Formula & Symmetry & System & Functional & Calculated gap between filled and empty levels [eV] \\
\hline
In$_{4}$Al$_{3}$As$_{7}$ (indium aluminum arsenide) & Imm2, #44 & neutral antisite aluminum on the arsenic sublattice (next to 1 Al and 3 In), 28 atoms per supercell & hybrid DFT (HSE06) & 0.000 \\